Computed values

cubic Ta2MoLi in Fm-3m, in the unit cell of Ta2MoZn by DFT-PBEsol → N(E_F) 0.831 states/eV per atom
BaSrNb2O6 in P4/mmm, -2.25% biaxial strain in the (001) plane by DFT-PBE → N(E_F) 0.254 states/eV per atom
monoclinic PdPtGeSi in Pm, in the unit cell of NiPtGeSi by DFT-PBE → N(E_F) 0.230 states/eV per atom
cubic Zr3Sc in Pm-3m by revPBE (remark: doubtful) → N(E_F) 1.690 states/eV per atom
trigonal TiMoS2Se2 in P3m1, in the unit cell of WMoS2Se2 by PBE+D3(BJ) → N(E_F) 0.222 states/eV per atom
orthorhombic TaTiSi2 in Pmc2_1, in the unit cell of ZrTiSi2 by DFT-PBE (remark: doubtful) → N(E_F) 0.486 states/eV per atom
SnMoSe2S2 in P-6m2 by rev-vdW-DF2 → N(E_F) 0.292 states/eV per atom
PtIr3GeSi3 in Pm by DFT-PBE → N(E_F) 0.239 states/eV per atom
hexagonal WReTe4 in P-6m2, pressure: 3 GPa by rVV10 (remark: doubtful: the k-mesh, or the interpolation on it, may be too coarse) → N(E_F) 0.678 states/eV per atom
tetragonal PtNi3Al4 in P4/mmm, (001)-plane biaxial strain: +0.8% by DFT-PBEsol → N(E_F) 0.419 states/eV per atom
orthorhombic Au7Ag in Pmmm, [001] axis strained uniaxially by +1.5% by DFT-PBE → N(E_F) 0.293 states/eV per atom
MnFeBr4, nanosheet, in the unit cell of MnFeCl4 by PBEsol+U → N(E_F) 0.681 states/eV per atom, spin polarization around the Fermi energy -100 %, largest on-site spin moment 4.555 Bohr magnetons